First-principles data

* complex of RhH(CH2CHCH2)2 with CH2CHCH2SiH2SiH3 formed when Rh(CH2CHCH2)3 and Si2H6 exchange ligands in the gas phase, 2S+1 = 1: ωB97X-D3(BJ) Si-C distance (bond that the reaction forms) 1.89 Å, Si-C Mayer bond order (bond that the reaction forms) 1.03
* amorphous indium gallium zinc oxide with an atomic ratio of In:Ga:Zn = 10:1:1, H atom (neighbours In at 1.89 Å (which has 5 O), In at 1.95 Å (4 O), In at 2.44 Å (5 O); nearest O at 2.43 and 2.54 Å) at interstitial H (charge -1; as H on metal; nearest metals In at 1.9 Å, In at 1.9 Å, In at 2.4 Å, Zn at 2.7 Å and In at 3.0 Å): HSE06 on r2SCAN geometries (remark: such values missed their lab check, which had only other elements; a learned potential made the glass; usually not the lowest form at this charge) quadrupole coupling C_Q of ²H 0.063 MHz, field-gradient asymmetry η 0.24
* pristine Cu(111), reaction CH3O3S* + H2 → MeSO3H + H* at a full inhibitor layer of methanesulfonic acid (bound by MeSO3H → CH3SO3* + ½ H2; 5.4 per nm²), 1.48 nm² of surface per supercell: rev-vdW-DF2//r2SCAN+rVV10 (remark: r2SCAN+rVV10 missed its lab check on layers' densities and losses) activation barrier (from the adsorbed state) 0.53 eV, transition-state energy (relative to the separated reactants) 0.65 eV, reaction energy (from the separated reactants to the adsorbed products) -0.34 eV, reaction energy (from the separated reactants to the separated products) 0.42 eV, desorption energy of the gaseous product 0.77 eV
* adsorbed (CH3)2NNH2 on Ru(0001): rev-vdW-DF2 shortest bond from adsorbate N to surface Ru 2.18 Å, C-N bond length within the adsorbate 1.48 Å, N-N bond length within the adsorbate 1.49 Å
* gas-phase ion-pair formation e⁻ + TaMeCl3 → TaCl3⁺ + CH3⁻ + e⁻: B2GP-PLYP-D3(BJ)//ωB97X-D3(BJ) (remark: not checked against measurements) thermochemical threshold energy at 0 K 10.39 eV
* Mo(NH3)Br4 adsorbed on Mo/N-terminated β-Mo2N(001): optB88-vdW//rev-vdW-DF2 (remark: the same calculation in rev-vdW-DF2 missed its lab check) formation energy (against Mo(s), HBr(g), NH3(g) and H2(g)) -8.14 eV
* Ti-doped antipolar orthorhombic Pbca ZrO2 with 6.25% of the cation sites occupied by Ti, lattice-matched to the polar phase's (001) plane under +3% biaxial strain, own minimum-energy orientation, cation disorder from a single Zr30Ti2O64 SQS: r2SCAN+rVV10 effective coordination number of Ti 5.8, mean bond length of Ti 2.043 Å, effective coordination number of Zr 6.8, mean bond length of Zr 2.168 Å, effective coordination number of O 3.4, mean bond length of O 2.154 Å
* hydrogen-terminated silicon (110) with one Si-H bond per top-layer atom, etch step (*Si)(*SiH)2SiF + HF(g) + HF(g) → (*Si)(*SiH)SiF2 + *SiH2 + HF(g) (HF breaking the Si-Si chain bond, with a second HF as the proton's relay), simulation box with 1.25 nm² in-plane area: r2SCAN+rVV10 (remark: not checked against measurements) co-adsorption energy of both molecules before reaction (negative if bound) -0.74 eV, reaction energy (from the separated reactants to the separated products) -0.42 eV, reaction energy (from the separated reactants to the adsorbed products, before desorption) -0.69 eV, desorption energy of the gaseous product 0.27 eV